Calculated properties

| Compound | Symmetry | Case | Method | Result |
|---|---|---|---|---|
| triclinic CsGaCl3 | P-1, No. 2 | - | PBEsol | mean electron mass 0.92 m_e |
| AgGa2AsTe2 | I-4m2 | - | PBEsol | volume 27.3 Å³/atom |
| orthorhombic Nb5Pt3 | Cmmm, No. 65 | - | LDA | density of states within about 0.2 eV of the Fermi level 0.751 states/eV per atom |
| cubic ZrRuNiMg | F-43m, No. 216 | in the ZrRuNiIn lattice | LDA | calculated band gap 0.00 eV |